Calculations on SbOI (antimonyl iodide) (P4/nmm) with DFT-LDA yield an onset of strong absorption (10 per μm) of 2.233 eV, a reflectance at 589 nm of 36.13 %, a refractive index at 589 nm of 4.002, an extinction coefficient at 589 nm of 0.211, a refractive index at 193 nm of 1.069 and an extinction coefficient at 193 nm of 1.567. With r2SCAN+D4, we obtain for Xe (Im-3m) an onset of strong absorption (10 per μm) of 7.588 eV, a reflectance at 589 nm of 3.634 %, a refractive index at 589 nm of 1.471, an extinction coefficient at 589 nm of 0.000, a refractive index at 193 nm of 1.686 and an extinction coefficient at 193 nm of 0.000. In experiments on Xe (solid, Fm-3m), the refractive index is 1.49 (40 K).